DFT results

DFT-HSE06 gives Al on Si's site near the interface of SiO2 on Si3N4 (1.1 Å into the amorphous SiO2 from interface 2, at a site bonded to 1 N + 3 O) (remark: one site in one model; shallow levels aren't counted) a stable charge with the Fermi level at the VBM of amorphous Si3N4 of 0.00 e and a stable charge with the Fermi level at the CBM of amorphous Si3N4 of -1 e.